{"compound": "ferroelectric TaLiO3", "system": "Cu substituting for Ta", "method": "hybrid DFT (HSE06)", "remark": "this method missed its lab check on levels", "emission width at 300 K (electron capture at charge -2) [eV]": 0.73}
{"compound": "TaB2", "space_group": "P6/mmm", "system": "C migration by the interstitial mechanism", "method": "DFT (r2SCAN)", "remark": "not checked against measurements; the real crystal is probably full of vacancies, unlike this ideal one", "migration barrier for diffusion in three dimensions (without zero-point energy) [eV]": 0.88, "migration barrier for diffusion in three dimensions (with zero-point energy) [eV]": 0.84}
{"compound": "diamond cubic Si", "system": "Te–Se defect pair (Te_Si–Se_Si), most stable configuration of each charge state", "method": "DFT (r2SCAN)", "relaxation volume (charge +1, Fermi level at the valence band top) [Å³]": 17.8, "relaxation volume (charge +1, Fermi level at the conduction band bottom) [Å³]": 15.0, "slope of the formation energy with tensile biaxial strain in the (001) plane (charge +1, Fermi level at the valence band top) [meV/%]": -136, "slope of the formation energy with tensile strain under uniaxial stress along [110] (charge +1, Fermi level at the valence band top, minimum over orientations) [meV/%]": -90, "slope of the formation energy with tensile strain under uniaxial stress along [110] (charge +1, Fermi level at the valence band top, maximum over orientations) [meV/%]": -38}
{"compound": "rutile TiO2", "space_group": "P42/mnm", "system": "F on O's site next to Mg on Ti's site, charge 0, spin 1/2, about C1 symmetry, nucleus: F with 1 Mg at 2.01 Å and 2 Ti at 2.09 to 2.11 Å, part of the defect, 2.6 Å from the atom with the most spin", "method": "hybrid DFT (HSE06)", "remark": "this charge is never the stable one; in a test radical the isotropic part was over 25% off the all-electron value", "isotropic ¹⁹F hyperfine coupling a [MHz]": -9.66, "axial ¹⁹F hyperfine coupling b (A∥ = a + 2b) [MHz]": -1.75}
{"compound": "amorphous In-Ga-Zn oxide (In:Ga:Zn = 1:1:2)", "system": "Ga atom (bonded to 4 O; 3.51 Å from the defect) at an O vacancy holding one H (charge -1; as H on metal; the missing O was bonded to 1 In, 1 Ga and 2 Zn; nearest metals In at 1.7 Å, Zn at 2.1 Å, Zn at 2.2 Å, Ga at 2.6 Å and Ga at 3.5 Å)", "method": "LAK on r2SCAN geometries", "remark": "such values missed their lab check; a learned potential made the glass; metals trap two of the electrons, and in HSE06 such forms are almost never as stable as charge +1", "quadrupole coupling C_Q of ⁷¹Ga [MHz]": 25.0}
{"compound": "AlRu", "space_group": "Pm-3m", "system": "randomly placed Si atoms on Al sites, 11.8 defects per 100 lattice sites, i.e. 24% of the Al sublattice", "method": "DFT-PBEsol", "typical distance from Si to the nearest Si [Å]": 3.04, "typical distance from Si to the nearest Al [Å]": 2.94, "typical distance from Si to the nearest Ru [Å]": 2.49, "typical distance from Al to the nearest Al [Å]": 2.92, "typical distance from Al to the nearest Ru [Å]": 2.55, "typical distance from Ru to the nearest Ru [Å]": 2.89}
{"compound": "stibnite Sb2S3", "space_group": "Pnma", "system": "H on S's site, on the 4c site with 3 Sb neighbours at a mean 2.75 Å", "method": "DD-RSH-CAM", "distance from the H atom to its nearest neighbour, Sb (charge +1) [Å]": 1.74, "displacement of the H atom from the lattice site (charge +1) [Å]": 0.82, "distance from the H atom to its nearest neighbour, Sb (charge -1) [Å]": 1.73, "displacement of the H atom from the lattice site (charge -1) [Å]": 1.19}
{"compound": "A-La2O3", "system": "O–Hf defect pair (O_i–Hf_La), charge state +1, at the O site with 6 La neighbors at 2.73 Å", "method": "DFT (r2SCAN)", "remark": "such values missed their lab check", "initial-state O 1s binding-energy shift from the perfect crystal (one atom 1.1 Å from the defect's centre) [eV]": 2.59, "initial-state O 1s binding-energy shift from the perfect crystal (one atom 2.0 Å from the defect's centre) [eV]": 0.34, "initial-state O 1s binding-energy shift from the perfect crystal (one atom 2.2 Å from the defect's centre) [eV]": 0.32, "initial-state O 1s binding-energy shift from the perfect crystal (one atom 2.3 Å from the defect's centre) [eV]": 0.22, "initial-state O 1s binding-energy shift from the perfect crystal (one atom 2.4 Å from the defect's centre) [eV]": 2.58, "initial-state O 1s binding-energy shift from the perfect crystal (one atom 2.9 Å from the defect's centre) [eV]": 0.40}